Computed values

With r2SCAN+DMFT at 600 K with no U on the anions and no 4f levels on trivalent Ce, we obtain for CeTiN2 in C2/m a DMFT absorption coefficient at 5000 nm of 24.7 per μm, a visible light transmittance of a 10 nm metal film (DMFT) of 46 %, a paramagnetic gap from the DMFT optics calculation of 0.0 eV, a conductivity spectral weight from 0 to 0.5 eV in DMFT, normalised to its band-theory value of 95 %, a DMFT reflectance at 5000 nm of 86 % and a share of incident solar energy absorbed by a flat surface in DMFT of 62 %.
With AMSET without the carriers' screening of phonons (r2SCAN's bands fitted to HSE06's, with spin-orbit coupling), we obtain for rhombohedral magnesium polonide in R-3m (temperature: 900, bands: hse06, carriers: electrons, doping: 19) an AMSET-predicted Seebeck coefficient α at 900 K for 10¹⁹ cm⁻³ electron doping of -276 uV/K, a (S²σ)_max (n-type, T = 900 K, AMSET) of 19.0 μW/(cm K²), an n-type PF_max at 900 K (AMSET, best axis) of 26.3 μW/(cm K²), an n-type power factor anisotropy at 900 K (AMSET, best-axis peak over worst-axis value at the same doping) of 4.5 and a maximum n-type thermoelectric figure of merit at 900 K for an assumed κL of 0.80.
With r2SCAN+rVV10, we obtain for a (10-1) slab of monoclinic Bi2PTe3I2Br in Cm a specific surface energy of 0.4 J/m^2.
Calculations on BaGa2H in P3m1 with DFT-PBEsol yield a magnetization M of 0.0 μB/atom.
Calculations on a (010) slab of orthorhombic WV2Hf2O12 in Pbcn with DFT (r2SCAN) yield a specific surface energy of 0.8 J/m^2.
Calculations on orthorhombic HfGeTe4 in Cmc2_1 with r2SCAN+rVV10 yield a highest directional κL at 300 K (r2SCAN+vdW) of 6.4 W/(m K).
Calculations on a (010) slab of orthorhombic BeZn2Se3 in Imm2 with r2SCAN+rVV10 yield a specific surface energy of 0.6 J/m^2.
Calculations on the (100) surface of CdV4O11 in C2/m with DFT (r2SCAN) yield a specific surface energy of 0.3 J/m^2.
With DFT (r2SCAN), we obtain for a (111) slab of molybdenum a specific surface energy of 3.2 J/m^2. Measurements on Mo (Im-3m) find a mean surface energy of 1.96 J/m² (solid at melting point).
With DFT (r2SCAN), we obtain for tetragonal NaAs in P4/mmm a lowest of the three principal plasma energies of 2.74 eV, an ωp,mid/ωp,max (principal values) of 1, an integrated solar absorptance A_sol of an optically flat surface of 27 %, a visible light transmission (VLT) at 10 nm film thickness of 66 %, a −Re(ε)/Im(ε) at a wavelength of 555 nm of 12.96 and an optical reflectivity at a wavelength of 555 nm of 70 %.
Calculations on rhombohedral IrSn3F3 in R3m with r2SCAN+rVV10 yield a formation enthalpy of -1.7 eV atom⁻¹.
Calculations on BaMgPb in P4/nmm with DFT (r2SCAN) yield a magnetization M of 0.0 μB/atom.